Calculated properties

* LiSbTe₂ in R3̄m: PET-OMAD-S+D3(BJ) (machine-learned potential) isotropic shear modulus μ (Hill approximation) 22.25 GPa, Young's modulus (Voigt–Reuss–Hill average) 56.72 GPa, elastic tensor component C11 75.00 GPa, elastic tensor component C12 27.00 GPa, elastic tensor component C13 30.86 GPa, elastic tensor component C33 53.77 GPa
* TlAgSe in P4/nmm: r²SCANh theoretical E_g^dir 1.486 eV